clean RuAl(110), surface Ru atom (bonded to H, 6 Al and 4 Ru; level with the adsorbate-free surface's top heavy atom) beside reacted SiH2I2 (split into SiH (on Ru), H (on Ru), I (on Ru) and I (on Al and Ru)), coverage 1.00 per nm² | r²SCAN ΔSCF on r²SCAN+rVV10 geometries (remark: its lab check passed, but had no case like this; other products may be lower) | ΔBE(Ru 3d5/2) vs. the substrate peak -0.09 eV | ΔBE_initial(Ru 3d5/2) vs. substrate peak 0.03 eV | final-state relaxation term in BE(Ru 3d5/2) − BE(substrate Ru 3d5/2) -0.12 eV